Simulation summary

Formula & Symmetry & Functional & Energy of the FM state above the lowest magnetic order (collinear or noncollinear) [meV per magnetic atom] \\
\hline
MnCo3Ge2 & P-3m1 & DFT-r2SCAN & 0.0 \\
monoclinic FeNiAs & Pm, no. 6 & DFT-r2SCAN & 73 \\
orthorhombic MnIrSi & Pnma, no. 62 & DFT-r2SCAN & 24 \\